Simulation summary

| compound | system | functional | remark | result |
|---|---|---|---|---|
| CH2CO adsorbed on the Al/Ru-terminated RuAl(110) surface | - | detailed balance with unit sticking on optB88-vdW//rev-vdW-DF2 | the same calculation in rev-vdW-DF2 missed its lab check on binding energies; some starts fell apart, so it may be short-lived | common logarithm of the desorption rate coefficient k_des in s⁻¹ at 200 °C -3.5; common logarithm of the desorption rate coefficient k_des in s⁻¹ at 300 °C 0.2; common logarithm of the desorption rate coefficient k_des in s⁻¹ at 400 °C 2.8 |
| Al(iPr-amd)Cl2 adsorbed on Al-terminated θ-CuAl2(001) | iPr-amd: N,N'-diisopropylacetamidinate | detailed balance with unit sticking on r²SCAN+rVV10//rev-vdW-DF2 | the same calculation in rev-vdW-DF2 missed its lab check on binding energies | common logarithm of the desorption rate coefficient k_des in s⁻¹ at 400 °C 10.6 |